Q: What does HISS give for W substituting for Mo in Ti2MoPd [P4/mmm] (1 in 8)?
A: The density of electronic states g(E) within roughly 0.4 eV on either side of the Fermi level is 0.464 states/eV per atom.

Q: What does HSE06 give for the (11-20) surface of hexagonal V4C2PS [P-6m2] (4.6-Å-thick slab)?
A: The work function Φ is 4.4 eV.

Task: estimate the optB88-vdW result for trigonal ordered Hf2.5Ti0.5CN2 [P-3m1].
Answer: density of electronic states g(E) within roughly 0.4 eV on either side of the Fermi level 0.263 states/eV per atom

Task: estimate the r2SCAN result for the (11-20) surface of trigonal RuRh3Co2 [P3m1] (5.3-Å-thick slab).
Answer: work function Φ 4.5 eV

Q: What does rev-vdW-DF2 give for the neutral hydrogen interstitial in tetragonal TiMo8 [I4/mmm] (supercell size: 27 atoms)?
A: The density of electronic states g(E) within roughly 0.4 eV on either side of the Fermi level is 0.578 states/eV per atom.

Task: estimate the PBEsol result for the (010) surface of orthorhombic MnB4 [Pnnm] (8.0-Å-thick slab).
Answer: work function Φ 5.9 eV

Q: What does r2SCAN give for the (11-20) surface of trigonal MgZn2P2 [P-3m1] (3.9-Å-thick slab)?
A: The surface energy is 0.7 J m-2.

Task: estimate the LDA result for titanium at the indium position in orthorhombic ordered YSc0.5In0.5N2 [Pmm2] (sublattice concentration 1/4) (remark: doubtful).
Answer: total spin magnetic moment of the cell 0.000 μB and maximum local spin moment 0.000 μB

Q: What does HSE06 give for V substituting for Ti in TiCr2 [Fd-3m] (1 in 8)?
A: The ΔE_sub is 0.3 eV.

Task: estimate the BEEF-vdW result for the (110) surface of tetragonal AgCu5 [P4/mmm] (5.6-Å-thick slab).
Answer: density of electronic states g(E) within roughly 0.2 eV on either side of the Fermi level 0.368 states/eV per atom

Q: What does r2SCAN+SOC give for a neutral niobium-on-vanadium antisite in rhombohedral V2NbTa2C5 [R-3m] (40 atoms per supercell, pure elements as reference)?
A: The ΔEf is -0.1 eV.

Q: What does r2SCAN give for chromium at the iron position in hexagonal Sc2Fe3Ir [P63/mmc] (sublattice concentration 1/18) (remark: doubtful)?
A: The lattice parameter a is 4.976 Å, the unit-cell edge length c is 8.429 Å, the mean distance between the dopant and its 12 nearest neighbours is 2.764 Å and the relative change in mean atomic volume is 0.820 %.

Q: What does r2SCAN give for the (11-20) surface of trigonal GaBAs2 [P3m1] (14.6-Å-thick slab)?
A: The surface energy is 0.4 J m-2.

Task: estimate the HSE12s result for a freestanding sheet of monoclinic TaPtS2Se2 [Cm] (3 ML).
Answer: computed band gap Eg 0.0 eV

Q: What does HISS give for the (001) surface of orthorhombic Mn6FeCo5 [Immm] (11.9-Å-thick slab)?
A: The total magnetic moment per atom is 2.8 μB/atom.

Q: What does LDA give for the (10-10) surface of D019 WIr3 (9.5-Å-thick slab)?
A: The computed band gap Eg is 0.0 eV.